Computed values

Compound; Symmetry; Case; Theory; Result
Lu4Co7Ga; R-3m; double counting: fixed, kelvin: 600; r2SCAN+DMFT at 600 K with a fixed double counting, paramagnetic; DMFT gap in the paramagnetic phase 0.0 eV
La2Y2NiBi3S; R3m; -; r2SCAN+rVV10; bulk elastic modulus 70 GPa